DFT results

Q: What does PET-OMat-S (machine-learned potential) give for Zr2Ta2MoC5 (Imm2)?
A: The minimum optical phonon frequency ω_min at the Γ point (imaginary modes negative) is 65.04 cm^-1.

Q: What does EAM (force field) give for tetragonal MgAg2Cu (I4/mmm)?
A: The minimum optical phonon frequency ω_min at the Γ point (imaginary modes negative) is 109.6 cm^-1.

Task: estimate the DFT (PBEsol) result for rhombohedral ordered ZnS0.25Se0.5Te0.25 (R3m).
Answer: minimum optical phonon frequency ω_min at the Γ point (imaginary modes negative) 37.89 cm^-1

Q: What does DFT (PBEsol) give for rhombohedral Sc4RhPt2Zn (R-3m)?
A: The minimum optical phonon frequency ω_min at the Γ point (imaginary modes negative) is 62.56 cm^-1.